First-principles data

| Crystal | Symmetry | Theory | Result |
|---|---|---|---|
| Hf2Zr2Al3 | P6/mmm | N12 | cell volume per atom 19.2 A^3/atom |
| SnPbCdZnRb4 | Cm, #8 | mBJ | average electron effective mass 0.96 m_e |